Simulation summary

At the HSE06 level, K2HfTaO6 (Fm-3m) shows a density of states within about 0.2 eV of the Fermi energy of 0.446 states/eV per atom, a Hill shear modulus of 103.1 GPa, a Young's modulus E in the Hill approximation of 258.7 GPa, an elastic stiffness coefficient c11 of 386.2 GPa, an elastic stiffness coefficient c12 of 70.41 GPa and an elastic stiffness coefficient c44 of 77.03 GPa.